Calculated properties

We ran GFN1-xTB (tight binding) on NbMoS₃Se (P3m1, no. 156) (+2.4% (0001) biaxial strain) and found that its cell volume per atom is 18.1 Å³/atom.